Q: What does MACE-MPA-0 (machine-learned potential) give for SnGe2Se3 (space group C2/m) ((010) plane strained biaxially by +2.25%)?
A: The energy relative to the unstrained cell is 6.901 meV/atom and the mean in-plane stress, positive in tension is 1.867 GPa.

Q: What does PET-OMAD-S (machine-learned potential) give for 3C-SiC (space group F-43m) (-3% biaxial strain in the (111) plane)?
A: The energy relative to the unstrained cell is 34.55 meV/atom and the mean in-plane stress, positive in tension is -18.83 GPa.

Task: estimate the PET-OMat-S (machine-learned potential) result for HfMoN2 (space group P-3m1) ((10-10) plane strained biaxially by -0.8%).
Answer: energy relative to the unstrained cell 2.462 meV/atom and mean in-plane stress, positive in tension -4.596 GPa

Q: What does rigid-ion Morse (force field) give for Ba2ZrTiO6 (space group P4/mmm) ((001) plane strained biaxially by -2%)?
A: The energy relative to the unstrained cell is 12.49 meV/atom and the mean in-plane stress, positive in tension is -7.585 GPa.

Task: estimate the GGA-PBEsol result for rock-salt InSb (space group Fm-3m) (+0.5% uniaxial strain along [111]).
Answer: energy relative to the unstrained cell -0.032 meV/atom and uniaxial stress, positive in tension 0.011 GPa

Q: What does GGA-PBEsol give for a 2D slab of Sn2Pt2S4Te3Se (uniaxially strained by +1.5% along a shortest lattice vector)?
A: The energy relative to the unstrained cell is 1.532 meV/atom and the uniaxial stress, positive in tension is 0.890 N/m.

Task: estimate the PET-OMat-S (machine-learned potential) result for GaScO3 (space group R-3) (uniaxially strained by +1.5% along [11-20]).
Answer: energy relative to the unstrained cell 1.586 meV/atom and uniaxial stress, positive in tension 3.146 GPa

Q: What does GGA-PBEsol give for Hf2ZrNbO8 (space group Amm2) ((010) plane strained biaxially by +0.5%)?
A: The energy relative to the unstrained cell is 0.372 meV/atom and the mean in-plane stress, positive in tension is 1.483 GPa.

Task: estimate the PET-OMat-S (machine-learned potential) result for LiGaO2 (space group Pna21) (+1% biaxial strain in the (010) plane).
Answer: energy relative to the unstrained cell 1.143 meV/atom and mean in-plane stress, positive in tension 1.619 GPa

Task: estimate the PET-OMAD-S (machine-learned potential) result for FeTeS (space group P2_1/c) (uniaxial strain ∥ [010]: +2%, transverse dimensions constant).
Answer: energy relative to the unstrained cell 4.341 meV/atom and uniaxial stress, positive in tension 4.011 GPa

Q: What does PET-OMAD-S (machine-learned potential) give for delafossite CuInO2 (space group R-3m) ((0001) biaxial strain, ε∥ = +2.25%, ε⊥ = 0)?
A: The energy relative to the unstrained cell is 10.41 meV/atom and the mean in-plane stress, positive in tension is 5.148 GPa.

Task: estimate the GGA-PBE result for GaHg (space group P2_13) (uniaxially strained by +1% along [001]) (remark: doubtful).
Answer: energy relative to the unstrained cell -0.133 meV/atom

Q: What does DFT-LDA give for Al3NPAs (space group P3m1) (-1.6% biaxial strain in the (0001) plane)?
A: The energy relative to the unstrained cell is 5.097 meV/atom and the mean in-plane stress, positive in tension is -2.778 GPa.

Task: estimate the GGA-PBE result for BaCaF4 (space group R-3m) ((11-20) plane strained biaxially by -0.75%).
Answer: energy relative to the unstrained cell 0.537 meV/atom and mean in-plane stress, positive in tension -0.656 GPa

Q: What does GGA-PBEsol give for InAlGa2As2Bi2 (space group Pm) (+3.6% [001]/[010] shear strain)?
A: The energy relative to the unstrained cell is 2.707 meV/atom and the shear stress is 0.850 GPa.

Task: estimate the SevenNet-l3i5 (machine-learned potential) result for NaAuC2N2 (space group R-3) ((0001) plane strained biaxially by -1%).
Answer: energy relative to the unstrained cell 0.281 meV/atom and mean in-plane stress, positive in tension -0.250 GPa

Q: What does PET-OMat-S (machine-learned potential) give for a 2D slab of Pt2STe (uniaxially strained by +1% along a shortest lattice vector, transverse dimensions unchanged)?
A: The energy relative to the unstrained cell is 0.806 meV/atom and the uniaxial stress, positive in tension is 0.802 N/m.

Task: estimate the PET-OMAD-S+D3(BJ) (machine-learned potential) result for Al4N3F3 (space group C2) (+2% biaxial strain in the (001) plane).
Answer: energy relative to the unstrained cell 8.002 meV/atom and mean in-plane stress, positive in tension 6.433 GPa

Task: estimate the rigid-ion Morse (force field) result for cubic perovskite BaTiO3 (uniaxially strained by -1.2% along [110]).
Answer: energy relative to the unstrained cell 1.375 meV/atom and uniaxial stress, positive in tension -2.890 GPa

Task: estimate the CHGNet 0.3.0 (machine-learned potential) result for C (space group Fd-3m) ((001) biaxial strain, ε∥ = +2%, ε⊥ = 0).
Answer: energy relative to the unstrained cell 14.38 meV/atom and mean in-plane stress, positive in tension 19.21 GPa

Task: estimate the SevenNet-l3i5+D3(BJ) (machine-learned potential) result for Zr3GeO8 (space group I-42m) (uniaxially strained by +1% along [100]).
Answer: energy relative to the unstrained cell 0.658 meV/atom and uniaxial stress, positive in tension 1.997 GPa

Q: What does DFT-LDA give for ZrSeTe (space group P-6m2) (uniaxially strained by +2% along [11-20])?
A: The energy relative to the unstrained cell is 1.325 meV/atom and the uniaxial stress, positive in tension is 1.086 GPa.

Task: estimate the GGA-PBE result for AlAs ((001) plane strained biaxially by -3%).
Answer: energy relative to the unstrained cell 15.15 meV/atom and mean in-plane stress, positive in tension -3.527 GPa

Q: What does PET-MAD-S 1.6 (machine-learned potential) give for RbScO2 (space group P6_3/mmc) ((0001) biaxial strain, ε∥ = -4.5%, ε⊥ = 0)?
A: The energy relative to the unstrained cell is 57.25 meV/atom and the mean in-plane stress, positive in tension is -15.36 GPa.